{"formula": "UWO₆", "sg": "P1̄", "case": "ISPIN = 1", "xc": "r2SCAN+U", "ρ [g/cm³]": 6.92}
{"formula": "RbTaVO5F", "sg": "Cc", "case": "no spin", "xc": "r²SCAN", "ρ [g/cm³]": 4.97, "cohesion energy [eV per atom]": 6.00}
{"formula": "GaAl₄", "sg": "I4/m", "xc": "r²SCAN", "formation energy [eV per atom]": 0.04}
{"formula": "Ca₂C₃", "sg": "I4̄3d", "case": "(310) facet", "xc": "r²SCAN", "γ_surf [J m⁻²]": 0.78}
{"formula": "CsLiZrS3", "sg": "Cmcm", "xc": "HSEsol", "cell volume per atom [A^3/atom]": 23.6}
{"formula": "CaMnAlF7", "sg": "P2/m", "xc": "r2SCAN+U", "formation energy [eV per atom]": -3.66}
{"formula": "K₃La₂O₄", "sg": "P3̄m1", "case": "(011̄3) facet", "xc": "r²SCAN", "γ_surf [J m⁻²]": 0.37}
{"formula": "BeMo2O4", "sg": "Fd-3m", "xc": "r2SCAN+U", "largest atom-resolved magnetic moment [μB]": 1.81, "μ_0M_s [T]": 0.92}